First-principles data

According to PBEsol, Au2In2SnSb [Pmm2] has an atomic volume of 24.3 A^3/atom.